DFT results

SnSi5 in C222
functional: GFN1-xTB (tight binding)
remark: without LO-TO splitting
highest optical phonon frequency at Γ: 469 cm-1

ordered GaP0.5As0.5 in P4/mmm, in the In2PAs lattice
functional: r2SCAN+D3(BJ)
remark: doubtful
DOS near E_F (about ±0.2 eV): 0.589 states/eV per atom

NaLi2InF6 in R3
functional: SevenNet-0 (machine-learned potential)
C44: 15.25 GPa
Poisson's ratio ν_H in the Hill approximation: 0.299
polycrystalline P-wave velocity: 4.260 km s⁻¹
transverse elastic wave velocity in the polycrystal: 2.279 km s⁻¹
elastic-constant Debye temperature T_D: 327.4 K

HgCu8 in I4/mmm
functional: DFT (r2SCAN)
E_f: 0.07 eV atom⁻¹

Ag4Hg5Al in P4/mmm, in the Ag4Zn5Al lattice
functional: DFT (r2SCAN)
avg. NN distance r_NN: 2.752 Å
⟨d_NN⟩ (Hg site, 12-fold coordination): 2.805 Å

Ni5Cu2Sn in I4/mmm
functional: DFT-PBEsol
lowest optical phonon frequency at Γ (imaginary shown as negative): 132.4 cm-1

CaSnCl6 in P312
functional: DFT (r2SCAN)
remark: without LO-TO splitting
highest optical phonon frequency at Γ: 312 cm-1

Mo3Co4Sn2 in P-3m1, shear strain of +1.12% between the [1-100] and [0001] directions
functional: hybrid DFT (HSE06)
theoretical band gap: 0.00 eV

Ag4WO5 in I4/m, +1% (001) biaxial strain
functional: GAM
cell volume per atom: 15.8 Å3/atom

Sc5Pt4Zn in P4/mmm
functional: MACE-MPA-0 (machine-learned potential)
C44: 55.63 GPa
Poisson's ratio ν_H in the Hill approximation: 0.337
polycrystalline P-wave velocity: 4.174 km s⁻¹
transverse elastic wave velocity in the polycrystal: 2.070 km s⁻¹
elastic-constant Debye temperature T_D: 263.9 K

Pb3STe2 in Immm, +3% (010) biaxial strain
functional: DFT (LDA)
theoretical minimum vertical band gap: 0.406 eV

RuRh3Al4 in P4/mmm
functional: hybrid DFT (HSE06)
cell volume per atom: 13.0 Å3/atom